When a perovskite superlattice with SrTiO3 and SrZrO3 layered parallel to the (001) plane (1/3 superlattice, fully relaxed, space group Pc, pseudocubic axes with a ≤ b) is calculated with GGA-PBEsol (remark: the same calculation in PBEsol on the r2SCAN+rVV10 structure missed its lab check), the optical permittivity along a is 4.79, the optical permittivity along b is 4.79 and the optical permittivity along c is 4.88.
When Zn-doped rock-salt CaO (2 Zn replacing Ca in 16 formula units) (one quasi-random cell, stress-free, space group Fmm2, pseudocubic axes a ≤ b ≤ c) is calculated with GGA-PBEsol (remark: the same calculation in PBEsol on the r2SCAN+rVV10 structure missed its lab check), the optical permittivity along a is 4.05, the optical permittivity along b is 4.04 and the optical permittivity along c is 4.04.
When an anatase-type TiO2–HfO2 superlattice with (100) stacking (2 and 2 cation planes in turn, stress-free, space group Pmna, the ideal anatase cell's axes) is calculated with LDA (remark: the same calculation in PBEsol on the r2SCAN+rVV10 structure missed its lab check; functionals give different space groups), the optical permittivity along a is 5.45, the optical permittivity along b is 5.28 and the optical permittivity along c is 5.10.
We ran GGA-PBEsol on RP-phase Sr5Ti4O13 with 4 Ca_Sr per 2 f.u. (lowest-energy arrangement found, stress-free, space group C2221, axes of the ideal Ruddlesden-Popper cell with a ≤ b) (remark: the same calculation in PBEsol on the r2SCAN+rVV10 structure missed its lab check) and found that its optical permittivity along a is 5.89, its optical permittivity along b is 5.89 and its optical permittivity along c is 5.68.
We ran PBEsol on r²SCAN+rVV10 geometries on an anatase TiO2 supercell of 16 formula units with 1 Lu and 1 Ta substituting for Ti (lowest-energy configuration found, zero stress, space group Pm, axes of the ideal anatase cell with a ≤ b) (remark: this method missed its lab check) and found that its optical permittivity along a is 6.50, its optical permittivity along b is 6.49 and its optical permittivity along c is 5.91.
We ran PBEsol on r²SCAN+rVV10 geometries on perovskite (BaTiO3)_8 containing 2 Ba-site Na and 2 Ti-site Nb (single SQS, zero stress, space group Cm, pseudocubic a ≤ b ≤ c) (remark: this method missed its lab check) and found that its optical permittivity along a is 5.98, its optical permittivity along b is 5.98 and its optical permittivity along c is 5.52.
We ran PBEsol on r²SCAN+rVV10 geometries on the perovskite modification of KTaO3 ((111)-oriented film, +2% biaxial strain, Cm, a_pc ≤ b_pc ≤ c_pc) (remark: this method missed its lab check) and found that its optical permittivity along a is 5.39, its optical permittivity along b is 5.39 and its optical permittivity along c is 5.33.